Simulation summary

| compound | space group | case | theory | remark | highest zone-center phonon frequency [cm-1] |
|---|---|---|---|---|---|
| RhNiCu6 | P4/mmm | - | PBEsol | without LO-TO splitting | 268 |
| ZrTiPd | P4/nmm | -1.6% biaxial strain in the (001) plane | r2SCAN | without LO-TO splitting | 296 |
| LaYGaAl | F-43m | - | PET-OMAD-S (machine-learned potential) | without LO-TO splitting | 226 |
| CSe2 | Cmce | at 3 GPa | LDA | without LO-TO splitting | 1280 |
| Ba2CuO3 | Immm | +1% uniaxial strain along [001] | HSE03 | without LO-TO splitting | 445 |
| YCu3P2 | P-3m1 | - | PBEsol | without LO-TO splitting | 307 |
| ZrSe2 | R-3m | - | optB88-vdW | without LO-TO splitting | 238 |
| stannite-type Cu2ZnGeTe4 | - | -0.75% uniaxial strain along [100] | PET-MAD-S 1.6 (machine-learned potential) | without LO-TO splitting | 220 |